Calculated properties

Within r²SCAN, Pd$_{3}$ZnIn$_{2}$ (P4/mmm, tetragonal) is found to have a cell length a of 3.186 Å, a length of lattice vector c of 9.619 Å, a ρ of 10.45 g cm⁻³, an average distance from each atom to its closest neighbor of 2.743 Å and a minimum interatomic distance of 2.677 Å.
La$_{2}$ZnCrO$_{6}$ (R-3, rhombohedral) was studied in vdW-DF-cx+U, where its highest spin magnetic moment among all atomic sites equals 2.184 Bohr magnetons.